## LaTiC (space group Pmmn)
rev-vdW-DF2 results
electronic DOS in a window of about ±0.2 eV centered on the Fermi energy: 1.041 states/eV per atom

## B4PAsSb2 (space group R3m, No. 160), +0.5% [11-20] uniaxial strain
DFT-HSE06 results
remark: without LO-TO splitting
ω_max(Γ): 778 1/cm

## YbCo2Ge2 (space group I4/mmm, No. 139)
DFT-PBEsol results
remark: doubtful: it relaxed to a cell whose proportions differ from the given one's by over 8%
electronic DOS in a window of about ±0.4 eV centered on the Fermi energy: 2.462 states/eV per atom

## ordered AgIn0.5Ga0.5S0.5Se1.5 (space group P1, No. 1)
PET-OMAD-S (machine-learned potential) results
remark: without LO-TO splitting
ω_max(Γ): 316 1/cm